Calculated properties

We ran r2SCAN meta-GGA on tetragonal Cr5B3 (No. 140) (T/K = 600) (remark: metallic, and in good metals electrons carry most of the heat; the lattice part leaves out scattering by electrons, so may be too high) and found that its lattice thermal conductivity (a) is 26 W/(m K), its lattice thermal conductivity (b) is 26 W/(m K) and its lattice thermal conductivity (c) is 20 W/(m K).